Computed values

With PBEsol, we obtain for Sr2ZnSb2 [Cmc21] a formation energy from the elements of -0.83 eV atom⁻¹.
With SCAN+rVV10, we obtain for Ti2ZrTe6 [P-31m] (remark: doubtful: it includes the strain energy of another functional's geometry) a formation energy from the elements of -0.82 eV atom⁻¹.
Calculations on BaAu2InSn [I-4m2] with HSE06 (remark: doubtful: it includes the strain energy of another functional's geometry) yield a formation energy from the elements of -0.58 eV atom⁻¹.
With SevenNet-l3i5 (machine-learned potential), we obtain for monoclinic wolframite NbScO4 a formation energy from the elements of -3.01 eV atom⁻¹.
With HSE06, we obtain for Hg2RbKCs2Te2 [P4222] a formation energy from the elements of -0.83 eV atom⁻¹.
Calculations on SnPb4SSe4 [C2/m] with HSE06 yield a formation energy from the elements of -0.55 eV atom⁻¹.
With HSE06, we obtain for TaRh2 [Cmcm] (remark: doubtful: it includes the strain energy of another functional's geometry) a formation energy from the elements of -0.73 eV atom⁻¹.
Calculations on AlInS2 [I4/mcm] with PET-MAD-S 1.6 (machine-learned potential) yield a formation energy from the elements of -1.00 eV atom⁻¹.
With PBEsol, we obtain for PdRuYLa [F-43m] a formation energy from the elements of -0.45 eV atom⁻¹.
Calculations on AlGaInAs3 [P3m1] with PET-MAD-S 1.6 (machine-learned potential) yield a formation energy from the elements of -0.45 eV atom⁻¹.
With HSE06, we obtain for Pd2RbCs3H8 [P-4] (remark: doubtful: it includes the strain energy of another functional's geometry) a formation energy from the elements of -0.35 eV atom⁻¹.
Calculations on La6As2S [C2/m] with AM05 (remark: doubtful: it includes the strain energy of another functional's geometry) yield a formation energy from the elements of -1.08 eV atom⁻¹.